First-principles data

compound & symmetry & case & method & remark & result \\
\hline
Y-alloyed layered hexagonal AlN (buckling fixed at zero) with an overall Y cation fraction of 16.7% and doped and undoped layers alternating along the c axis & - & Al₄₀Y₈N₄₈ cell at its equilibrium lattice parameters & r2SCAN & not checked against measurements & relative energy with respect to the wurtzite phase 272.0 meV per formula unit \\
a-InGaZnO₄ & - & In atom (neighbours O at 2.09, 2.14, 2.22, 2.22, 2.37 and 2.42 Å; nearest metal Ga at 3.03 Å; 4.07 Å from the defect) at an O vacancy with one H 2.9 Å away (charge 0; as H on metal; the missing O was bonded to 3 In and 1 Ga; the metals nearest to the vacant site are In at 1.8 Å, In at 2.2 Å, Ga at 2.2 Å, In at 3.4 Å and In at 3.6 Å) & LAK on r2SCAN geometries & not checked against measurements; a learned potential made the glass; it may ionize in a larger cell; the isotropic part lacks core polarization; this form is never the stable one in HSE06 & ¹¹⁵In Fermi contact hyperfine coupling 42.9 MHz; ¹¹⁵In A-tensor principal value (smallest by absolute value) 41.7 MHz; ¹¹⁵In hyperfine interaction along the principal axis of second-strongest coupling 41.9 MHz; ¹¹⁵In hyperfine interaction along the principal axis of strongest coupling 45.0 MHz \\
amorphous ZnSnO3 & - & reaction Sn-O + NH3 → Sn-NH2 + H-O of one molecule with one Sn-O bond, at one 2.04 Å bond picked as typical, with the attacked Sn bonded to 6 O, and the leaving O to 2 Sn and 1 Zn at angles of 127° and 128° to the bond & PBE0-D3(BJ) on r2SCAN+rVV10 geometries & the same calculation in r2SCAN+rVV10 missed its lab check on reaction energies; a learned potential made the glass; other bonds change too; the search is unsure in glasses with a metal; includes a lasting rearrangement of the glass & reaction energy relative to the gas-phase molecule and the pristine glass (negative = exothermic) 1.09 eV \\
amorphous In-Zn oxide (In:Zn = 1:2) & - & Zn atom (neighbours O at 1.92, 1.93 and 1.95 Å; H at 1.68 Å; nearest metal In at 2.99 Å; 1.68 Å from the defect) at an O vacancy holding two H (charge 0; as two H on metals; the missing O was bonded to 2 In and 1 Zn; nearest metals Zn at 1.8 Å, In at 1.9 Å, In at 2.4 Å, In at 3.1 Å and Zn at 3.6 Å) & HSE06 ΔSCF on r2SCAN geometries & not checked against measurements; a learned potential made the glass & E_B(Zn 2p) − ⟨E_B(Zn 2p, defect-free film)⟩ 0.37 eV \\
beta-Ga₂O₃ & - & titanium at the gallium position, charge 0, spin 1/2, on the Ga site with 6 O at a mean 2.00 Å, about Cs symmetry, nucleus: Ti with 6 O at 1.96 to 2.14 Å, part of the defect and with the most spin & r2SCAN on HSE06 geometries & transition-metal guests' couplings missed their lab check; the orbital term is left out, and may be large; in a test radical the isotropic part was over 25% off the all-electron value & dipolar hyperfine constant T for ⁴⁷Ti (A∥ = a_iso + 2T) 15.7 MHz \\
diamond cubic Si & - & monovacancy paired with substitutional antimony, most stable geometry for each charge state & r2SCAN & the spin is unsure & defect relaxation volume for q = 0 -6.5 Å^3; biaxial strain coefficient of the defect formation energy ((001) plane, tensile positive), lowest value over all orientations, charge state 0 -11 meV/%; max. slope of formation energy vs. (001) biaxial tensile strain across orientational variants of the defect, charge 0 173 meV/%; dE_f/dε for uniaxial stress ∥ [110] (ε > 0 in tension, q = 0, min. over orientations) -16 meV/%; rate of change of the formation energy with uniaxial-stress tensile strain along [110], q = 0, highest value over orientations 163 meV/% \\
amorphous indium zinc oxide with an atomic In:Zn ratio of 5:1 & - & In atom (bonded to 6 O; 3.60 Å from the defect) at interstitial H (charge -1; as H on metal; nearest metals In at 1.8 Å, In at 1.9 Å, In at 2.1 Å, Zn at 3.1 Å and In at 3.4 Å) & HSE06 on r2SCAN geometries & such values missed their lab check, which had only other elements; a learned potential made the glass; the structure isn't a minimum in HSE06; usually not the lowest form at this charge & C_Q (e²qQ/h) of ¹¹⁵In 92 MHz \\
amorphous gallium zinc oxide with an atomic Ga:Zn ratio of 1:5 & - & Zn atom (bonded to 5 O; 3.41 Å from the defect) at an O vacancy holding two H (charge +2; as one H on metal and a hydroxyl; the missing O was bonded to 1 Ga and 3 Zn; nearest metals Ga at 1.7 Å, Zn at 2.1 Å, Zn at 2.1 Å, Zn at 2.3 Å and Zn at 3.4 Å) & r2SCAN & not checked against measurements; a learned potential made the glass; without the cell's charged background, about 0.2 eV higher per unit of positive charge; with the core hole its sign may differ & initial-state contribution to the Zn 1s binding energy shift from the average over Zn atoms in the defect-free film -0.46 eV; initial-state chemical shift of the Zn 1s XPS binding energy from the same atom's defect-free value -0.02 eV \\
tetragonal rutile SnO₂ & - & nitrogen at the oxygen position, spin-polarized, total moment 0 μB at charge state +5 and 1 μB at charge state +4 & DD-r2SCAN + one-dimensional multiphonon theory with HSE06 coupling & it has rearranged away from the named sites; the same atoms are lower as another defect; an unsure charge correction; from an extrapolated curve; other routes probably dominate; such values missed their lab check badly, and real capture can be far faster & direct multiphonon-emission cross section for conduction-band electron capture at 300 K, q = +5 2.6e-20 cm² \\
clean TiN(100) surface after addition of 8.4 O/nm² & - & recoil ejection of N from the surface, individual trajectory of nitrogen recoiling perpendicularly outward from 2.26 Å below the slab's highest atom, initial kinetic energy 10.14 eV, 3 N–Ti bonds to the surface, 0 K, 0.71 nm² cell & r2SCAN molecular dynamics & - & restoring force on N at 93.38 fs -0.66 eV/Å; restoring force on N at 118.64 fs -0.32 eV/Å; restoring force on N at 138.29 fs -0.06 eV/Å; restoring force on N at 157.94 fs 0.02 eV/Å \\
NbSi₂ & P6₂22 & gold at the niobium position & PBEsol on r2SCAN geometries & not checked against measurements & solution energy of Au relative to bulk Au and bulk Nb 3.36 eV \\
Nb atom dissolved interstitially in amorphous Si₃N₄ & - & net charge 0, mean of per-cell minimum-energy sites & r2SCAN & this method missed its lab check; a learned potential made the glass; the guest binds to a flaw of the glass in some cells & d_min(Nb–X), X = any neighbouring atom 2.18 Å \\
O diffusion into the Si-terminated TaSi₂(101̄2) surface & - & 9.8 at./nm² of adsorbed O (10 per simulation cell), weakest-bound atom migrating from the shallower (≤ 2.15 Å) to the deeper (2.15–4.3 Å) subsurface region, most stable site in each, others as surface spectators & r2SCAN+rVV10 on rescaled rev-vdW-DF2 geometries & not checked against measurements; the saddle leads to a state with a displaced host atom & overall energy barrier without zero-point correction 4.20 eV \\
Ni_Si in tetragonal MoSi₂(110) (Mo/Si termination, site depth 2.3 Å) & - & - & BEEF-vdW on rescaled rev-vdW-DF2 geometries & the same calculation in rev-vdW-DF2 missed its lab check on pure metals & E_sub (Ni replacing Si, vs. solid Si and FM solid Ni) 1.52 eV; segregation energy E_seg with respect to the same type of site at a depth of 4.5 Å (negative if this site is favoured) -0.22 eV \\
amorphous In-Ga-Zn oxide (In:Ga:Zn = 1:4:1) & - & Ga atom (bonded to 5 O; 2.91 Å from the defect) at an O vacancy holding two H (charge +2; as one H on metal and a hydroxyl; the missing O was bonded to 1 In, 1 Ga and 1 Zn; nearest metals Ga at 2.1 Å, Zn at 2.2 Å, In at 2.7 Å, Ga at 2.8 Å and Zn at 3.1 Å) & HSE06 on r2SCAN geometries & such values missed their lab check; a learned potential made the glass & gallium-71 quadrupolar coupling C_Q -15.8 MHz \\
m-HfO₂ & - & interstitial iron, spin-polarized, total moment 3 μB at charge state +3 and 4 μB at charge state +2 & DD-r2SCAN & a lower electronic state was found; such values missed their lab check & E_em for electron capture at q = +3 (vertical, if radiative) 3.04 eV; vertical optical ionization energy, electron to the conduction band, initial charge state +2 5.84 eV \\
non-polar Pbcn phase of HfO₂ with 6.25% of the cations replaced by La and 6.25% by Ta & - & in-plane cell vectors of the polar phase's (001) plane scaled by -2% biaxial strain, own orientation of lowest energy, one special quasi-random Hf₂₈La₂Ta₂O₆₄ cell & HSE06 on r2SCAN+rVV10 geometries & not checked against measurements & calculated band gap (counting any defect levels) 5.78 eV \\
ordered Hf₀.₅Zr₀.₅O₂ & Pc & vacancy on the oxygen sublattice paired with gallium at the hafnium position, O site, 2 Hf + 1 Zr neighbours at a mean 2.11 Å, net moment 1 μB at charge 0 and 0 μB at charge -1 & r2SCAN & one charge is never the lowest (negative U); one vibration describes it poorly; such values missed their lab check & Huang–Rhys factor in charge state 0, starting from the geometry of charge state -1 63; effective phonon energy ħΩ in charge state 0, along the 0/-1 configuration coordinate 22 meV; Huang–Rhys factor in charge state -1, starting from the geometry of charge state 0 67; effective phonon energy ħΩ in charge state -1, along the 0/-1 configuration coordinate 19 meV \\
amorphous In2O3 & - & O atom (of a hydroxyl; neighbours In at 2.19 Å (which has 5 O), In at 2.31 Å (6 O), In at 2.47 Å (5 O); H at 0.974 Å; 0.97 Å from the defect) at interstitial H (charge +1; as a hydroxyl; nearest metals In at 2.6 Å, In at 2.7 Å, In at 3.1 Å, In at 3.3 Å and In at 3.4 Å) & r2SCAN with a full core hole & such values missed their lab check; a learned potential made the glass; includes a lasting rearrangement of the glass & defect-induced shift of the same atom's O K-edge onset 2.31 eV; O K-edge XANES centroid shift (same atom, with defect minus without) 0.91 eV \\
parallel-stacked bilayer GaSe in the AbbA BccB configuration & - & at 8 GPa vertical pressure, sites listed from the bottom up, capitals for anions & rev-vdW-DF2 with spin-orbit coupling & not checked against measurements & ΔV (electrostatic potential averaged over atomic sites, top layer − bottom layer) -62.7 mV \\
Co adatom on bare InP(110) & - & - & r2SCAN+rVV10 & the adatom is only metastable, as it can enter the surface; the adatom is metastable, as it's lower once it enters or rearranges the surface; it lies within the top layers, so is no ordinary adatom & distance to the closest P atom at the energetically most favorable site 2.27 Å; height h at the preferred adsorption site, above the top atom of the clean surface -0.52 Å; Bader charge in the most favourable adsorption site 0.25 e; adatom local spin magnetic moment, magnitude, by Hirshfeld analysis at the energetically most favourable site 1.47 μ_B \\
bare cubic TaN(100), distorted & - & O atom (bonded to 2 O) of intact adsorbed O3, coverage 0.65 per nm² & PBEsol ΔSCF on r2SCAN+rVV10 geometries & not checked against measurements; the thin slab distorts; the surface is metastable, as it has a lower form; the slab is probably too thin, so it may be 0.4 eV off; at best metastable, as a reacted form is lower & core-level O 1s binding-energy shift (relative to O bonded to 2 O in gaseous O3, after adding the adsorbate-free surface's work function) -11.25 eV \\
monoclinic ZrO₂ & - & tungsten at the zirconium position, charge +1, spin 1/2, about C1 symmetry, nucleus: O with 1 W at 1.95 Å and 2 Zr at 2.13 to 2.24 Å, 1.95 Å from the atom with the most spin & r2SCAN on HSE06 geometries & - & C_Q(¹⁷O) -2.52 MHz; N↑ − N↓ in the atom's Voronoi cell 0.030 electrons \\
an α-In2Se3-type monolayer of In2S2Se (S-In-S-In-Se from the bottom) & - & the polar form is the one with its fourfold metal below, in the reversed form with its fourfold metal above, on the polar form's lattice & r2SCAN & not checked against measurements & valence band edge E_v relative to the vacuum above the top surface -5.743 eV; conduction band edge with respect to the vacuum level above the slab -3.861 eV \\